rubidium hydrogen sulfide (R3m, no. 160) (in the unit cell of CsHS) was studied in HSEsol, where its calculated Eg equals 3.76 eV.

SnSiC (Imm2, no. 44) (in the unit cell of GeSiC) was studied in r2SCAN meta-GGA, where its calculated Eg equals 0.00 eV.

Within HSE12, Ag3Cd (Pm-3m, no. 221) is found to have a calculated Eg of 0.00 eV.

Within PBEsol+SOC, PtNi3S6 (R3) is found to have a calculated Eg of 0.00 eV.

ZrTi2AlB (P4/mmm) was studied in HSE06 hybrid DFT, where its calculated Eg equals 0.00 eV.

Within evGW@r2SCAN, Na3AuSe2 (R-3c, no. 167) is found to have a calculated Eg of 4.13 eV.

Within DD-RSH-CAM, In5Al2As4P3 (R3m, no. 160) is found to have a calculated Eg of 1.06 eV.

BaIrNiAu (R3m, no. 160) (in the unit cell of BaIrNiCu) was studied in r2SCAN+rVV10, where its calculated Eg equals 0.00 eV.

Rb2ZnCl4 (I4/mmm) was studied in HSE06 hybrid DFT, where its calculated Eg equals 4.80 eV.

Within r2SCAN-L, HgBe3S2Se2 (Cmm2, no. 35) is found to have a calculated Eg of 1.93 eV.

Within HSE06 hybrid DFT, tin carbide (P42/mnm, no. 136) (uniaxial [001] strain of +1%, laterally clamped) (remark: doubtful: the pseudopotential, basis or grid may have caused an error) is found to have a calculated Eg of 2.45 eV.

La2CuSi (Pmm2) was studied in HSE06 hybrid DFT, where its calculated Eg equals 0.00 eV.

Within B3PW91, AgInC4N4 (P-43m, no. 215) (pressurized to 3 GPa) is found to have a calculated Eg of 5.95 eV.

SbInSe2Te (Cm) was studied in r2SCAN+rVV10 (remark: doubtful: the gap is so narrow that the bands may be crossed or inverted), where its calculated Eg equals 0.11 eV.

ordered LaZn0.5Cd1.5 (P-6m2, no. 187) was studied in DFT (PBEsol), where its calculated Eg equals 0.00 eV.

Within r2SCAN+SOC, BaSc2Ag3 (P4/mmm, no. 123) is found to have a calculated Eg of 0.00 eV.